DFT results

compound	case	method	remark	enthalpy change of the reaction at 298 K [kJ mol⁻¹]
gas-phase reaction Rh(allyl)(chd) + H2 → RhH(chd) + propene	chd: 1,3-cyclohexadiene	r2SCAN-D4//PBE0-D3(BJ)	not checked against measurements	124.7